First-principles data

A dilute P solute in hexagonal Mn3Sn (space group P63/mmc) was studied in r²SCAN (remark: it replaces Mn; with a chemical potential of 0.0 eV for the replaced atom), where its enthalpy of solution from the pure element equals -0.19 eV.

Dilute substitutional oxygen on the carbon site (O$_{C}$) in Ti$_7$TaC$_8$ (space group Fm-3m) was studied in r²SCAN (remark: with a chemical potential of -1.02 eV for the replaced atom), where its enthalpy of solution from the pure element equals -5.36 eV.

A dilute solid solution of silver in Cr$_3$C (space group Pnma) was studied in r²SCAN (remark: it replaces Cr; with a chemical potential of 0.0 eV for the replaced atom), where its enthalpy of solution from the pure element equals 2.78 eV.

Dilute substitutional yttrium on the tantalum site (Y$_{Ta}$) in ε-tantalum(III) nitride (space group P-62m) was studied in r²SCAN (remark: with a chemical potential of -1.69 eV for the replaced atom), where its enthalpy of solution from the pure element equals -1.99 eV.